{"formula": "a-SiBOxNy (Si:B = 63:37, O:N = 73:27)", "xc": "DFT (r2SCAN)", "remark": "a learned potential made the glass", "zero-frequency dielectric constant": 4.35}
{"formula": "a-Ga₀.₂₆Ge₀.₄Se₀.₃₄", "xc": "DFT (r2SCAN)", "remark": "a learned potential made the glass", "zero-frequency dielectric constant": 16.6}
{"formula": "a-As₀.₀₇Sb₀.₄Se₀.₅₃", "xc": "DFT (r2SCAN)", "remark": "a learned potential made the glass", "zero-frequency dielectric constant": 28.1}
{"formula": "a-SiOxNy (O:N = 19:81)", "xc": "DFT (r2SCAN)", "remark": "a learned potential made the glass", "zero-frequency dielectric constant": 7.90}
{"formula": "amorphous Si53B47 oxynitride with 10% N", "xc": "DFT (r2SCAN)", "remark": "a learned potential made the glass", "zero-frequency dielectric constant": 3.92}
{"formula": "a-Ge₀.₂₈As₀.₀₆Te₀.₂Se₀.₄₆", "xc": "DFT (r2SCAN)", "remark": "a learned potential made the glass", "zero-frequency dielectric constant": 13.0}
{"formula": "a-B₀.₇Si₀.₃O₁.₆₅", "xc": "DFT (r2SCAN)", "remark": "a learned potential made the glass", "zero-frequency dielectric constant": 3.44}
{"formula": "a-Zn₀.₅₅Si₀.₂₈W₀.₁₇O₁.₆₂", "xc": "DFT (r2SCAN)", "remark": "a learned potential made the glass", "zero-frequency dielectric constant": 10.1}